First-principles data

We ran DFT (PBEsol) on Si self-diffusion along the Σ3 (111)[1-10] symmetric tilt grain boundary in diamond-cubic Si (charge 0) (remark: not checked against measurements; a filled level lies in the conduction band, so the defect's own charge may not be the cell's) and found that its Si self-interstitial migration energy along [1-10] is 0.14 eV and its Si self-interstitial migration energy along [11-2] is 0.14 eV.